Simulation summary

1. palladium selenide (Pd<sub>3</sub>Se<sub>4</sub>) (space group C2/m): PET-OMAD-S (machine-learned potential) enthalpy of formation -0.33 eV/atom
2. Sr-Ca-Ag compound Sr<sub>2</sub>CaAg<sub>3</sub> (space group P-3m1): r2SCAN meta-GGA enthalpy of formation -0.24 eV/atom
3. Sc2SnN (space group P63/mmc): SevenNet-0 (machine-learned potential) enthalpy of formation -1.32 eV/atom
4. ordered Zn<sub>0.75</sub>Cd<sub>0.25</sub>S<sub>0.25</sub>Se<sub>0.25</sub>Te<sub>0.5</sub> (space group Amm2): SevenNet-l3i5 (machine-learned potential) enthalpy of formation -0.56 eV/atom
5. Ag<sub>2</sub>Bi<sub>3</sub>NaS<sub>8</sub>Zr (space group C2/m): MACE-MPA-0 (machine-learned potential) enthalpy of formation -0.62 eV/atom
6. CuSbTe (space group Pnma): MACE-MPA-0 (machine-learned potential) enthalpy of formation -0.07 eV/atom
7. Ta-Mo-W-Al compound Ta<sub>3</sub>MoW<sub>2</sub>Al<sub>2</sub> (space group I4mm): r2SCAN meta-GGA enthalpy of formation -0.09 eV/atom
8. cesium indium bromide (CsInBr<sub>2</sub>) (space group C2/c): MACE-MPA-0 (machine-learned potential) (remark: doubtful: it relaxed to a cell whose proportions differ from the given one's by over 8%) enthalpy of formation -1.37 eV/atom
9. sodium plutonium chloride (Na<sub>2</sub>PuCl<sub>6</sub>) (space group C2/m): DFT (PBEsol) enthalpy of formation -1.79 eV/atom
10. Ti-V-Cr-Ir compound Ti<sub>8</sub>V<sub>3</sub>CrIr<sub>4</sub> (space group Pm-3m): MACE-MPA-0 (machine-learned potential) enthalpy of formation -0.57 eV/atom
11. U3FePt2Ga3 (space group P-6): DFT (PBEsol) (remark: doubtful) enthalpy of formation -0.45 eV/atom
12. lithium ruthenium oxide (LiRuO<sub>3</sub>) (space group C2/m): vdW-DF2 (remark: doubtful: it includes the strain energy of another functional's geometry) enthalpy of formation -1.52 eV/atom